Simulation summary

crystal  system  functional  remark  solution energy at the most stable site (relative to the free gas, negative if bound, median of 5 cells) [eV]  energy of solution from the free gas into the most stable site, zero-point energy included (negative if bound, median of 5 simulation cells) [eV]
SiO2 (amorphous, densified)  one triplet O2 molecule  r2SCAN+rVV10  not checked against measurements; the glass is a bond-switching model; the search can miss sites where the gas takes an electron or reacts  -0.14  -0.10